SevenNet-0 (machine-learned potential) run on RuCoNiGe6 in P3m1 finished: heat of formation = -0.20 eV per atom